DFT results

* GaGeMn2Ni6 (space group R-3m, #166): revTPSS theoretical band gap Eg 0.00 eV
* Co3In3P4 (space group P2_1, #4): r2SCAN+rVV10 crystal density 6.61 g/cm^3, formation energy ΔEcp relative to the most competing phases 70 meV/atom, cohesion energy 4.03 eV per atom, electronic density of states at the Fermi level N(EF) 0.28 per eV per atom
* AsLaS (space group Pnma, #62): DFT-HSE06 theoretical band gap Eg 0.00 eV
* OsTeTh2 (space group P6_3/mmc, #194): r2SCAN+rVV10 V/N 28.9 Å3/atom
* InPdTi2 (space group I4/mmm, #139): DFT-PBEsol shear modulus 34 GPa, modulus of elasticity 93 GPa
* niobium dinitride (space group Immm, #71): DFT-r2SCAN magnetic moment 0.00 Bohr magnetons per atom
* B2CoCr3 (space group Fmm2, #42), spin-unpolarized: DFT-r2SCAN heat of formation -0.19 eV per atom
* Ba2MgN3Sm (space group P2_1, #4): DFT-r2SCAN heat of formation -0.94 eV per atom
* Na2Ni2(SO4)3 (space group C2/c), transition: Néel: HSE06 fit to orders paramagnetic Curie temperature θp by energy-mapping analysis with HSE06 -15 K
* C5TaTc3W2Zr4 (space group P4/mmm, #123): DFT-r2SCAN shear modulus 166 GPa, modulus of elasticity 413 GPa
* CCo7O24P6 (space group P-1, #2): r2SCAN+U crystal density 3.94 g/cm^3, formation energy ΔEcp relative to the most competing phases 26 meV/atom
* Ba3Bi2Se6 (space group R-3m, #166), spin-unpolarized: DFT-r2SCAN heat of formation -1.44 eV per atom